Simulation summary

A vacancy–fluorine defect pair (V_Si–F_i) in diamond cubic elemental silicon (charge 0, spin 1/2, about Cs symmetry, nucleus: Si with 4 Si at 2.35 to 2.36 Å, 3.74 Å from the atom with the most spin, mean of 2 alike) was studied in r2SCAN on HSE06 geometries, where its spin density integrated over the atom's Voronoi cell equals 0.033 electrons.